With DFT-r2SCAN, we obtain for Mn at the Ru(0001)/β-Si3N4(0001) coincidence interface (substituting on the most compressed Ru site, one solute atom per 1.58 nm², matched at 25:3 surface cells, rotated by 30°, Si3N4 strained by 2.6% and 2.6%) (remark: not checked against measurements; an idealized interface, with no sites tried inside the Si3N4) a dopant or impurity segregation energy, bulk Ru substitutional site as zero (negative if trapped) of -0.51 eV.

With DFT-r2SCAN, we obtain for cobalt at the coincidence-lattice interface of ruthenium (0001) with the titanium-terminated (111) face of TiN (substituting on the most open Ru site, one solute atom per 1.01 nm², matched at 16:13 surface cells, rotated by 13.9°, TiN strained by 0.3% and 0.3%) (remark: not checked against measurements; an idealized interface, with no sites tried inside the TiN) a dopant or impurity segregation energy, bulk Ru substitutional site as zero (negative if trapped) of -0.23 eV.

Calculations on W impurity at the (11-23) symmetric tilt boundary with [1-100] tilt axis in hexagonal close-packed Ru (substituting on the most compressed Ru site, one solute atom per 0.83 nm²) with DFT-r2SCAN (remark: this method missed its lab check) yield a dopant or impurity segregation energy, bulk Ru substitutional site as zero (negative if trapped) of -0.03 eV.

With DFT-PBEsol, we obtain for interfacial Co at coincident Ru(0001)/low-quartz SiO2(0001) (O-terminated) (one solute atom per 0.82 nm², matched at 13:4 surface cells, rotated by 13.9°, SiO2 strained by -0.9% and -0.9%) (remark: not checked against measurements; an idealized interface, with no sites tried inside the SiO2) a minimum segregation energy over all sites, relative to a substitutional site in bulk Ru (negative if bound) of -0.42 eV.

With DFT-r2SCAN, we obtain for Cu impurity at the Ru(0001)/Ti(0001) CSL interface (substituting on the most open Ru site, one solute atom per 1.01 nm², matched at 16:13 surface cells, rotated by 13.9°, Ti strained by 2.2% and 2.2%) (remark: not checked against measurements; an idealized interface, with no sites tried inside the Ti) a dopant or impurity segregation energy, bulk Ru substitutional site as zero (negative if trapped) of -0.61 eV.